crystal, symmetry, functional, result
BaCu2S2, P-3m1, r2SCAN meta-GGA, "degree of cancellation of the positive CTE contribution by negative thermal expansion (NTE) modes at T = 300 K, calculated with r2SCAN 0.0 %"
K4OBr2, #12, r2SCAN meta-GGA, "degree of cancellation of the positive CTE contribution by negative thermal expansion (NTE) modes at T = 300 K, calculated with r2SCAN 0.0 %; adiabatic temperature change with pressure dT_ad/dP (300 K, r2SCAN) 31.8 K/GPa"